Computed values

Q: What does PBE give for orthorhombic Ca8Bi3SbO2 (No. 38)?
A: The heat of formation is -1.55 eV per atom.

Q: What does rSCAN give for Al2PAs (R3m) (remark: doubtful: it includes the strain energy of another functional's geometry)?
A: The heat of formation is -0.69 eV per atom.